Computed values

According to r2SCAN, Sr2AlTiS5 (Cmc2_1) has an average spin moment m_s per Ti site including the moments it induces of 1 μ_B.
At the r2SCAN level, ScHfFe2 (Fm-3m) (remark: With all its spins parallel, the crystal lies 12 meV per spin above this order in r2SCAN, which is far more than in the model. So its spins don't follow the model, and none of these values can be relied on) shows an average spin moment m_s per Fe site including the moments it induces of 1.1 μ_B.
At the r2SCAN level, Ta4Cr3Fe (Pmmm) shows an average spin moment m_s per Fe site including the moments it induces of 0.81 μ_B.
According to r2SCAN, YScCoRu (F-43m) has an average spin moment m_s per Co site including the moments it induces of 0.79 μ_B.
At the r2SCAN level, Mo4Cr (I4/m) shows an average spin moment m_s per Cr site including the moments it induces of 0.82 μ_B.
At the r2SCAN level, Pd9PtCu2 (P4/mmm) shows an average spin moment m_s per Pt site including the moments it induces of 0.27 μ_B.
According to r2SCAN, CeCo4B4 (P4_2/nmc) has an average spin moment m_s per Co site including the moments it induces of 0.74 μ_B.
According to r2SCAN, Nb2Co2Zn (P4/mbm) (remark: The state that began with all its spins parallel has moments of quite other sizes, and lies 31 meV per spin above this order in r2SCAN, which is far less than in the model. So its spins don't follow the model, and none of these values can be relied on) has an average spin moment m_s per Co site including the moments it induces of 0.47 μ_B.
At the r2SCAN level, Ti2Co2Pt (P4/mbm) shows an average spin moment m_s per Co site including the moments it induces of 0.55 μ_B.
At the r2SCAN level, Hf3Mn2Rh (P4/mmm) shows an average spin moment m_s per Mn site including the moments it induces of 0.34 μ_B.
At the r2SCAN level, CaNi4In (F-43m) shows an average spin moment m_s per Ni site including the moments it induces of 0.18 μ_B.
According to r2SCAN, ZrRu2 (Fd-3m) has an average spin moment m_s per Ru site including the moments it induces of 0.43 μ_B.
According to r2SCAN+U+rVV10, Rb2LiMnBr5 (Cmc21) has an average spin moment m_s per Mn site including the moments it induces of 5 μ_B.
According to r2SCAN, VRh4Ga3 (P4/mmm) has an average spin moment m_s per V site including the moments it induces of 2.17 μ_B.
At the r2SCAN level, V6CrAl2 (P-3m1) shows an average spin moment m_s per Cr site including the moments it induces of 1.31 μ_B.
According to r2SCAN, L12 Pd3Au has an average spin moment m_s per Pd site including the moments it induces of 0.18 μ_B.
At the r2SCAN level, Cu6CrO8 (Pm-3) shows an average spin moment m_s per Cu site including the moments it induces of 0.75 μ_B and an average spin moment m_s per Cr site including the moments it induces of 2.05 μ_B.
At the r2SCAN+U level, Sr2FeGaO5 (Cmc2_1) shows an average spin moment m_s per Fe site including the moments it induces of 5 μ_B.
According to r2SCAN, YCu4Co3O12 (Im-3) has an average spin moment m_s per Cu site including the moments it induces of 1.18 μ_B and an average spin moment m_s per Co site including the moments it induces of 2.09 μ_B.
According to r2SCAN, K4NaCd3F12 (Im-3m) has an average spin moment m_s per Cd site including the moments it induces of 0.13 μ_B.
At the r2SCAN level, CrFeRuSi (F-43m) shows an average spin moment m_s per Fe site including the moments it induces of 0.34 μ_B.
According to r2SCAN, MoNi4Pt3 (I4/mmm) has an average spin moment m_s per Ni site including the moments it induces of 0.54 μ_B.